Calculated properties

Calculations on GaAl2AsSb2 (Imm2) with LDA yield a cell volume per atom of 26.1 Å3/atom.
With r2SCAN, we obtain for NaZn2BO3F2 (R-3c) (under 5 GPa pressure) a cell volume per atom of 11.3 Å3/atom.
With PET-OMAD-S (machine-learned potential), we obtain for the yttrium scandium indium nitride YSc2InN4 (Cccm) a cell volume per atom of 12.3 Å3/atom.
With HSE06@PBE, we obtain for ordered Sn0.75Ge0.25O2 (Immm) ([010], [100] shear strain component = +1.5%) a calculated E_g^dir of 2.426 eV.
Calculations on the lanthanum bismuth aluminum oxide LaBiAl2O6 (P4/mmm) with MACE-MPA-0 (machine-learned potential) yield a cell volume per atom of 11.1 Å3/atom.
With PBE, we obtain for InGaAsSb (P3m1) an E_form of -0.19 eV per atom.
With PET-OMAD-S (machine-learned potential), we obtain for the tantalum germanide Ta3Ge5 (P4/mmm) a lowest q = 0 optical phonon frequency ν_opt (minus sign if imaginary) of -52.32 cm^-1.
Calculations on SnReS3Se (P3m1) (under 1 GPa pressure) with rVV10 yield a lattice constant a of 3.614 Å, a c of 11.43 Å, a mass per unit volume of 6.163 g/cc, a ⟨d_NN⟩ of 2.544 Å, a d_min(Sn–first shell) of 2.588 Å and a maximum first-shell Sn–neighbour separation r_max of 2.694 Å.
Calculations on the gold indium chloride AuInCl4 (R-3m) with PBE+D3(BJ) (remark: doubtful) yield a mean density of states in a window of roughly ±0.4 eV centred on E_F of 0.942 states/eV per atom.
With r2SCAN, we obtain for manganese aluminum (Pm-3m) (using the MnZn cell parameters) a maximum spin magnetic moment on a single atom of 3.298 μ_B. In experiments on unstrained MnAl (τ, P4/mmm), the ordered moment is 1.94 μB (for Mn).
Calculations on LaCrSi2O7 (Cmme) with PBE+U yield a magnetization M of 0.27 Bohr magnetons per atom.
With PET-MAD-S 1.6 (machine-learned potential), we obtain for PbSi3C4 (Amm2) a lowest q = 0 optical phonon frequency ν_opt (minus sign if imaginary) of 122.5 cm^-1.